Ti5CuAl4 in P4/mmm / EAM (force field) / bulk modulus B: 77 GPa
ScCrIr6 in P4/mmm / DFT (PBEsol) / lowest zone-centre optic mode frequency (negative when imaginary): 81.97 cm-1